Simulation summary

(111) rs-MgO/rs-BeO SL, 2 and 1 cation planes in turn, stress-free, space group Pc, pseudocubic axes a ≤ b ≤ c, single domain at 0 K and fixed strain
functional: DFT-LDA
remark: not checked against measurements; the rock-salt cell is probably only metastable; the rock-salt cell is far from its ideal form; functionals give different space groups; r2SCAN+rVV10 misses the rise in permittivity seen in real (Be,Mg)O films
Tr(ε_static)/3: 9.19
cross-plane static dielectric constant κ: 9.74
total (electronic + ionic) dielectric constant along a: 9.14
static permittivity εb: 9.14
c-axis static dielectric constant: 9.30

AlN(0001) with NH2 (θ = 3/4) and NH3 (θ = 1/4) coadsorbed on separate top-layer Al atoms, surface N atom (bonded to H and Al, and to C of the adsorbate; accepting 2 H bonds from N, donating an H bond to N; level with the adsorbate-free surface's top heavy atom) beside reacted CF2 (turned into CHF2 (with H from the slab, on N)), 1.00 nm⁻² coverage
functional: r²SCAN ΔSCF on r²SCAN+rVV10 geometries
remark: its lab check passed, but had no case like this; the slab has an unscreened polarization field; the slab's own field lowers the top's lines by roughly 0.55 eV against the substrate's; other products may be lower
N 1s BE (vs. E_vac of the adsorbate-free surface, one-point calibration to experiment): 402.11 eV
nitrogen 1s core-electron binding energy shift (ΔCEBE) from the same level in the substrate: 1.40 eV
initial-state contribution to the N 1s core-level shift relative to the substrate peak: 0.47 eV